Relaxed structures from a DFT study of a Ga vacancy near the interface of Si3N4 on the polar faces of Al0.25Ga0.75N

They can include metastable forms and reference structures, such as a clean host or a free molecule. Learned potentials proposed many of the starting structures, and made any amorphous part.

A periodic cell (Al40Ga109H42N292Si100, net moment 3 μB), relaxed in HSE06:
583
Lattice="11.0371 11.4701 0 -11.9201 11.4701 0 -0.3003 -0.2072 23.7841" pbc="T T T"
H -4.193 10.325 0.02
H 7.298 10.324 0.018
N 0.036 6.638 0.522
N -1.723 12.675 0.473
N 9.757 12.674 0.47
N -0.402 18.104 0.532
N -2.305 4.413 0.674
N -2.746 15.882 0.675
N 0.75 3.526 0.831
N 2.125 8.912 0.835
N -0.917 9.687 0.825
N -7.173 11.079 0.769
N 4.307 11.081 0.769
N -4.929 13.454 0.8
N 6.553 13.454 0.802
N -8.089 14.189 0.827
N 3.392 14.188 0.83
N 0.31 14.996 0.834
N -5.827 16.5 0.755
N 5.648 16.5 0.763
N 1.682 20.372 0.845
N -1.357 21.154 0.827
N -3.175 7.377 0.917
N -6.235 8.045 0.914
N 5.247 8.052 0.903
N -10.283 11.886 0.948
N -3.614 18.846 0.917
N 3.099 5.813 0.987
N -4.01 10.425 1.006
N 7.473 10.426 1.005
N 1.195 11.893 0.955
N 2.659 17.279 0.961
Ga -3.177 13.972 1.243
Ga 8.304 13.972 1.244
Al 0.407 1.679 1.349
Ga -1.341 7.864 1.33
Al -2.23 10.975 1.318
Al 9.253 10.974 1.319
Ga -1.779 19.331 1.332
Ga 2.575 4.093 1.448
Ga -0.528 4.879 1.387
Ga -3.645 5.577 1.44
Al 4.774 6.277 1.437
Ga 1.779 7.066 1.355
Al 0.837 10.197 1.42
Ga -5.384 11.749 1.426
Ga 6.098 11.749 1.422
Ga -8.558 12.365 1.431
Ga 2.922 12.367 1.434
Al -0.037 13.153 1.355
Ga -6.233 14.666 1.393
Ga 5.247 14.664 1.396
Ga -0.967 16.345 1.391
Ga -4.084 17.047 1.438
Ga 1.347 18.523 1.373
Al 0.398 21.662 1.422
Ga -4.492 8.635 1.543
Ga 6.99 8.636 1.542
Ga -7.578 9.333 1.496
Ga 3.902 9.334 1.494
Ga 2.138 15.567 1.456
Al 4.322 17.741 1.453
N -2.254 10.942 3.235
N 9.23 10.941 3.235
N 0.362 1.756 3.262
N -2.682 2.52 3.254
N -0.514 4.855 3.297
N 1.719 7.129 3.344
N -1.381 7.848 3.291
N 0.858 10.083 3.327
N -0.085 13.231 3.271
N -3.13 13.989 3.252
N -0.955 16.319 3.305
N -1.816 19.313 3.292
N 0.42 21.547 3.329
N 2.573 4.061 3.404
N -3.652 5.551 3.364
N -6.652 6.331 3.373
N 4.844 6.337 3.351
N 6.952 8.618 3.449
N -7.582 9.325 3.42
N 3.897 9.322 3.419
N -5.397 11.681 3.374
N 6.086 11.678 3.37
N -8.43 12.431 3.377
N 3.053 12.427 3.381
N -6.262 14.799 3.351
N 5.221 14.794 3.355
N 2.134 15.526 3.403
N -4.09 17.02 3.363
N 1.291 18.584 3.369
N -4.532 8.618 3.451
Al 3.045 5.846 3.847
Ga -1.374 1.247 3.942
Ga -0.934 9.653 3.929
Ga -10.234 11.919 3.914
Ga 1.245 11.922 3.913
Ga -1.823 12.716 3.939
Ga -4.927 13.49 3.929
Ga 6.56 13.487 3.926
Ga -2.715 15.759 3.948
Al 2.6 17.3 3.917
Ga -1.373 21.119 3.93
Ga 0.811 3.527 3.956
Ga -2.271 4.293 3.951
Ga -0.035 6.613 3.984
Ga -3.151 7.346 3.976
Al -6.264 8.081 4.013
Al 5.219 8.081 4.011
Al 2.135 8.859 3.993
Ga -4.028 10.44 3.97
Ga 7.456 10.439 3.968
Ga -7.139 11.149 4.037
Ga 4.346 11.145 4.034
Ga -8.031 14.242 3.981
Ga 3.464 14.227 3.987
Ga 0.362 14.994 3.962
Al -5.829 16.53 3.967
Al 5.648 16.528 3.972
Ga -0.474 18.079 3.991
Ga -3.588 18.815 3.974
Al 1.697 20.324 3.996
N 3.055 6.072 5.746
N 2.557 17.311 5.846
N -1.384 1.218 5.895
N 0.586 3.486 5.861
N -2.238 4.309 5.902
N -0.041 6.57 5.938
N -3.148 7.364 5.913
N -6.286 8.123 5.892
N 5.203 8.136 5.891
N -9.315 8.846 5.898
N 2.155 8.87 5.896
N -0.947 9.657 5.881
N -4.058 10.457 5.922
N 7.424 10.456 5.919
N -10.227 11.916 5.891
N 1.254 11.938 5.888
N -1.818 12.698 5.892
N -4.917 13.429 5.902
N 6.55 13.429 5.899
N -7.879 14.074 5.885
N 3.455 14.22 5.929
N 0.335 15.016 5.918
N -2.664 15.771 5.899
N -5.802 16.515 5.855
N 5.662 16.512 5.858
N -0.472 18.027 5.941
N -3.582 18.831 5.911
N -1.386 21.117 5.881
N -7.108 11.112 5.987
N 4.37 11.13 5.984
Ga -2.711 2.501 6.51
Al -0.509 4.83 6.54
Ga -3.614 5.563 6.498
Ga -6.707 6.316 6.514
Ga 4.8 6.316 6.524
Al 1.688 7.12 6.503
Ga -1.375 7.883 6.533
Ga -4.506 8.647 6.504
Ga 6.982 8.648 6.504
Al -7.584 9.353 6.524
Al 3.894 9.364 6.519
Ga -10.65 10.134 6.549
Ga 0.826 10.159 6.547
Ga -2.27 10.921 6.542
Ga 9.21 10.912 6.544
Al -5.375 11.685 6.532
Al 6.108 11.684 6.529
Ga -3.148 13.969 6.513
Ga 5.229 14.727 6.531
Ga 2.13 15.52 6.52
Al -0.934 16.272 6.522
Ga -4.037 17.031 6.497
Al 1.281 18.559 6.49
Ga -1.806 19.341 6.533
Ga 0.396 1.715 6.571
Ga -8.484 12.399 6.586
Ga 3.013 12.435 6.561
Ga -0.054 13.211 6.555
Ga -6.222 14.746 6.554
N -0.496 4.796 8.426
N -3.656 5.554 8.434
N 1.719 7.101 8.382
N -4.535 8.625 8.449
N 6.947 8.624 8.448
N -7.556 9.32 8.415
N 3.922 9.327 8.411
N -5.383 11.684 8.437
N 6.096 11.684 8.434
N -0.928 16.258 8.419
N -4.092 17.021 8.434
N 1.284 18.561 8.38
N 0.413 1.687 8.532
N -2.721 2.5 8.453
N -6.653 6.311 8.474
N 4.832 6.314 8.473
N -1.375 7.912 8.475
N -10.634 10.185 8.523
N 0.844 10.193 8.52
N -2.268 10.915 8.495
N 9.21 10.909 8.495
N -8.496 12.451 8.535
N 2.982 12.469 8.524
N -0.023 13.17 8.526
N -3.157 13.971 8.455
N -6.275 14.751 8.5
N 5.19 14.752 8.489
N 2.17 15.475 8.481
N -1.815 19.377 8.475
N 2.615 3.995 8.654
Ga -2.287 4.309 9.03
Ga -0.042 6.604 9.033
Ga -3.167 7.359 9.017
Al -6.256 8.083 9.03
Al 5.224 8.09 9.027
Ga -2.719 15.779 9.03
Ga -0.48 18.07 9.026
Ga -3.606 18.827 9.017
Ga -1.396 1.23 9.109
Ga 0.825 3.507 9.114
Al -5.374 5.03 9.052
Ga 3.022 5.822 9.066
Ga -9.325 8.851 9.111
Ga 2.154 8.861 9.109
Ga -4.051 10.406 9.085
Ga 7.426 10.406 9.086
Ga -7.163 11.12 9.069
Ga 4.312 11.132 9.062
Ga -1.829 12.704 9.109
Ga -4.929 13.463 9.096
Ga 6.54 13.467 9.09
Al -8.002 14.201 9.098
Al 3.457 14.226 9.101
Ga 0.403 14.985 9.13
Al -5.811 16.501 9.059
Ga 2.58 17.282 9.09
Ga -0.92 9.694 9.191
Al -10.205 11.916 9.177
Al 1.277 11.924 9.166
Ga -1.362 21.159 9.192
N -5.352 4.997 10.945
N -3.137 7.378 10.925
N -6.267 8.079 10.917
N 5.211 8.082 10.915
N -5.791 16.468 10.949
N -0.46 18.108 10.95
N -3.578 18.847 10.925
N -2.287 4.31 10.954
N 2.965 5.845 11.031
N -0.02 6.639 10.953
N -4.047 10.407 11.049
N 7.429 10.407 11.049
N -7.21 11.038 11.009
N 4.266 11.044 11.003
N -8.007 14.22 11.007
N 3.461 14.232 11.001
N -2.724 15.781 10.954
N 2.522 17.309 11.037
N -1.414 1.29 11.052
N 0.81 3.49 11.131
N -9.302 8.802 11.079
N 2.176 8.806 11.076
N -10.234 11.916 11.097
N 1.246 11.92 11.088
N -1.85 12.762 11.053
N -4.877 13.445 11.066
N 6.595 13.447 11.061
N 0.379 14.965 11.127
N -0.922 9.752 11.21
N -1.364 21.22 11.211
Ga -0.512 4.861 11.527
Ga -0.951 16.333 11.527
Al 0.35 1.704 11.649
Al -2.694 2.576 11.577
Ga -3.619 5.617 11.583
Ga -6.697 6.267 11.559
Ga 4.78 6.269 11.556
Ga -1.383 7.897 11.605
Ga -4.497 8.592 11.565
Ga 6.982 8.591 11.565
Al -7.553 9.258 11.602
Al 3.926 9.261 11.599
Ga -5.453 11.633 11.595
Ga 6.023 11.635 11.592
Al -0.086 13.176 11.646
Al -3.131 14.046 11.579
Ga -6.246 14.694 11.633
Ga 5.227 14.695 11.628
Ga -4.059 17.087 11.584
Ga -1.823 19.366 11.604
Al 1.668 7.07 11.674
Ga -8.443 12.428 11.71
Ga 3.034 12.433 11.703
Al 1.226 18.538 11.677
Ga 2.604 4.053 11.764
Ga -2.347 11.025 11.755
Ga 9.129 11.023 11.755
Ga 2.163 15.525 11.781
Ga -10.538 10.112 11.869
Ga 0.942 10.116 11.865
H 0.228 1.498 13.227
H -0.203 12.978 13.225
H -8.21 12.585 13.292
H 3.266 12.588 13.286
N -2.537 2.943 13.383
N -5.823 11.492 13.428
N 5.654 11.493 13.426
N -2.975 14.414 13.385
N -0.685 5.198 13.454
N -3.404 5.765 13.497
N -6.471 6.099 13.456
N 5.007 6.1 13.454
N 1.386 7.156 13.547
N -1.494 7.811 13.496
N -4.505 8.272 13.452
N 6.974 8.272 13.451
N -1.124 16.667 13.454
N -3.844 17.234 13.498
N 0.945 18.624 13.549
N -1.935 19.279 13.496
N -7.426 8.683 13.555
N 4.053 8.685 13.553
N 2.947 4.275 13.651
N -6.349 14.606 13.735
N 5.129 14.606 13.733
N 2.507 15.747 13.659
N -9.909 9.829 13.816
N 1.57 9.832 13.814
N -2.9 11.474 13.809
N 8.578 11.473 13.808
H -0.02 4.533 13.876
Si -2.327 4.563 13.929
H -7.22 9.616 13.944
H 4.259 9.617 13.943
H 6.099 14.861 13.946
Si -2.767 16.033 13.931
H -0.46 16.003 13.877
Si -3.089 7.406 14.008
Si -5.995 7.61 14.042
Si 5.484 7.61 14.041
H -5.38 14.863 13.953
Si -3.53 18.877 14.008
Si -0.221 6.838 14.114
Si -0.661 18.308 14.115
Si -7.375 16.119 14.212
Si 4.106 16.119 14.216
H 0.449 2.648 14.303
Si 2.378 8.346 14.313
H 0.01 14.119 14.306
Si 1.937 19.814 14.315
H -2.16 10.982 14.361
H 9.317 10.981 14.36
Si -4.523 11.194 14.491
Si 6.955 11.194 14.489
Si -6.31 12.822 14.456
Si 5.169 12.823 14.456
Si -3.077 13.196 14.569
Si 8.401 13.195 14.568
N 0.554 3.388 15.006
N 0.113 14.859 15.009
Si 2.173 3.906 15.119
Si -10.581 10.604 15.111
Si 0.898 10.605 15.11
Si 1.732 15.376 15.125
N -4.656 12.86 15.152
N 6.822 12.859 15.151
N -10.392 12.275 15.38
N 1.087 12.276 15.381
N -0.805 10.654 15.531
N -1.247 22.124 15.532
N -2.275 4.315 15.596
N -2.715 15.786 15.597
N -3.021 7.854 15.714
N -8.552 14.216 15.705
N 2.927 14.216 15.708
N -3.462 19.324 15.714
N -1.377 1.839 15.766
N -5.795 7.656 15.754
N 5.684 7.656 15.752
N -4.893 10.181 15.789
N 6.585 10.181 15.788
N -7.26 11.947 15.771
N 4.219 11.947 15.77
N -1.818 13.309 15.768
N -0.392 6.789 15.865
N -7.225 16.309 15.945
N 4.256 16.309 15.948
N -0.833 18.259 15.867
Si -0.861 3.459 16.024
N -8.675 8.048 16.006
N 2.804 8.049 16.004
Si -1.302 14.93 16.026
Si -0.095 0.81 16.135
Si -0.536 12.281 16.136
Si -8.896 12.655 16.142
Si 2.583 12.655 16.144
H -2.437 5.105 16.203
N 1.941 5.255 16.249
H -2.879 16.576 16.205
Si -4.449 8.591 16.29
Si 7.029 8.591 16.289
N 1.5 16.726 16.253
Si -1.678 7.583 16.747
Si -7.11 7.934 16.746
Si 4.368 7.933 16.744
N -10.198 10.023 16.749
N 1.281 10.023 16.748
Si -2.119 19.054 16.748
Si -6.212 10.87 16.777
Si 5.267 10.87 16.776
Si -7.391 14.819 16.84
Si 4.089 14.819 16.843
H -5.51 13.532 16.926
H 5.969 13.531 16.926
Si 0.487 5.752 17.003
Si 0.045 17.223 17.006
Si 3.433 5.399 17.052
Si -0.369 10.201 17.15
Si 2.993 16.869 17.056
Si -0.811 21.672 17.151
Si -8.973 9.164 17.446
Si 2.506 9.164 17.445
N -7.241 9.58 17.376
N 4.238 9.58 17.375
N -0.413 4.216 17.466
N -0.854 15.687 17.468
N -6.236 13.836 17.579
N 5.244 13.835 17.58
H -4.67 6.054 17.696
H -5.112 17.525 17.697
N -1.184 8.917 17.787
N -9.331 12.832 17.787
N 2.148 12.832 17.789
N -1.625 20.387 17.788
N -0.146 0.317 17.859
N -2.08 6.433 17.942
N 4.047 6.707 17.949
N -0.587 11.786 17.86
N -2.521 17.904 17.943
N -4.402 8.773 18.005
N 7.077 8.773 18.005
N -5.08 11.596 18.032
N 6.398 11.596 18.032
N 3.607 18.178 17.951
N 3.491 4.012 18.059
N 3.051 15.482 18.061
H -9.892 12.097 18.189
H 1.586 12.098 18.19
N 0.601 6.75 18.436
N 0.159 18.22 18.439
H -3.175 13.617 18.523
H 8.301 13.618 18.525
Si -3.55 5.997 18.65
Si -4.115 10.366 18.73
Si 7.364 10.365 18.73
Si -3.991 17.468 18.65
Si -9.248 14.206 18.795
Si 2.23 14.206 18.797
Si -1.418 3.895 18.904
Si -1.859 15.365 18.905
N -1.829 2.214 18.977
Si -6.02 12.756 19.008
Si 5.459 12.756 19.009
N -2.27 13.683 18.977
N -3.125 4.434 19.2
Si -0.912 6.518 19.226
N -9.372 8.849 19.184
N 2.107 8.849 19.182
N -3.566 15.904 19.198
Si -1.354 17.988 19.227
Si -1.116 0.689 19.274
Si -1.557 12.158 19.275
N -2.505 10.677 19.352
N 8.973 10.677 19.352
Si -1.374 9.301 19.486
Si -1.815 20.772 19.487
Si -4.981 8.13 19.567
Si 6.498 8.129 19.567
Si 4.27 6.284 19.668
Si 3.828 17.754 19.671
N 1.3 3.035 19.824
Si 1.6 7.269 19.783
N -6.942 11.41 19.809
N 4.536 11.411 19.81
N 0.858 14.506 19.826
Si 1.158 18.739 19.786
N -0.547 4.983 19.93
N -0.99 16.453 19.932
N -8.106 13.769 19.977
N 3.372 13.769 19.979
N -6.499 16.381 20.026
N 4.979 16.381 20.027
N 2.56 5.865 20.124
N -3.985 6.866 20.099
N -6.587 7.931 20.119
N 4.891 7.93 20.118
N 2.119 17.336 20.125
N -4.425 18.336 20.1
N -1.586 7.779 20.168
N -4.841 9.758 20.169
N 6.637 9.757 20.169
N -5.525 13.959 20.223
N 5.953 13.96 20.224
N -2.026 19.249 20.169
Si -4.376 4.06 20.294
Si -4.816 15.528 20.291
N -0.028 9.893 20.435
Si -9.762 10.067 20.422
Si 1.717 10.067 20.421
N -9.783 11.794 20.358
N 1.695 11.794 20.358
N -0.47 21.364 20.436
Si 1.125 4.663 20.465
Si 0.683 16.133 20.468
Si -7.027 14.843 20.609
Si 4.451 14.843 20.612
Si -6.697 9.746 20.651
Si 4.782 9.746 20.65
Si -8.151 12.206 20.652
Si 3.328 12.207 20.653
Si 1.127 1.604 20.904
Si 0.686 13.074 20.905
N -0.491 0.939 20.997
H -0.386 10.706 20.951
N -0.932 12.409 20.998
H -0.827 22.176 20.952
Si -2.791 7.377 21.317
H 0.148 8.225 21.344
Si -3.231 18.847 21.319
H -0.294 19.695 21.348
N 0.693 7.365 21.394
N 0.252 18.836 21.398
N -8.339 9.894 21.517
N 3.139 9.893 21.516
Si -4.218 10.093 21.767
Si 7.26 10.094 21.767
N -4.135 4.326 22.032
N -3.546 11.748 22.02
N 7.931 11.748 22.019
N -4.573 15.795 22.03
N 0.772 4.832 22.18
N -1.939 6.03 22.207
N -3.282 8.744 22.175
N 8.197 8.744 22.175
N 0.33 16.302 22.181
N -2.377 17.502 22.212
N -5.949 10.152 22.253
N 5.53 10.152 22.253
H -4.352 12.296 22.337
H 7.126 12.297 22.336
N -7.854 12.414 22.33
N 3.625 12.414 22.331
N -7.414 15.117 22.265
N 4.064 15.117 22.267
Si -1.669 1.256 22.375
N 1.666 2.301 22.392
N -1.373 3.036 22.38
H -6.018 6.142 22.393
H 5.463 6.141 22.388
Si -2.109 12.727 22.376
N 1.225 13.77 22.394
N -1.812 14.506 22.381
Si -0.174 6.241 22.485
Si -0.611 17.711 22.492
Si -2.525 4.407 22.685
Si -2.963 15.877 22.686
Si -7.428 10.831 22.803
Si 4.051 10.832 22.803
Si -6.156 16.222 22.785
Si 5.319 16.222 22.792
Si 0.365 3.352 22.891
Si -8.5 13.885 22.89
Si 2.979 13.886 22.893
Si -0.074 14.822 22.895
H 1.896 8.705 23.599
H -1.265 9.463 23.587
H 1.451 20.154 23.609
H -1.704 20.931 23.589
H -3.529 7.333 23.692
H -6.506 7.889 23.679
H 4.979 7.908 23.669
H -3.966 18.803 23.692
